Simulation summary

- AlN(10-10), with one NH2 on each top Al and one H on each top N, band of the symmetric N-H stretch of weakly hydrogen-bonded NH2 bonded to Al (2 modes per cell) at the reacting site before the step N-H* + N-Hf(NH2)3* → (N)2Hf(NH2)2* + NH3 (earlier: HfCl4 binds at N-H and loses Cl as HCl, then NH3 replaces the grafted group's Cl with NH2, releasing HCl (three times)), 0.9 nm² cell: DFT (PBEsol) (remark: another conformer than in r2SCAN+rVV10) average length of the stretching bonds 1.026 angstrom
- gaseous SnMe(SiH3), name: methyl(silyl)tin: binary-encounter-Bethe (BEB) theory on G0W0 levels//ωB97X-D3(BJ) (remark: not checked against measurements) total electron ionization cross section at 70 eV 13.1 Å², total electron ionization cross section at 100 eV 12.0 Å², total electron ionization cross section at 200 eV 8.67 Å², total electron ionization cross section at 500 eV 4.75 Å², total electron ionization cross section at 1000 eV 2.80 Å²